According to r2SCAN+rVV10, one Cd atom on free-standing monolayer 1T-HfS2 with two S vacancies, one in each face and as close as they can be (where it lands) (remark: the spin state depends on the k-mesh) has an atomic moment of cadmium by Hirshfeld analysis of 0.10 Bohr magnetons and a total magnetic moment of 0.0 Bohr magnetons.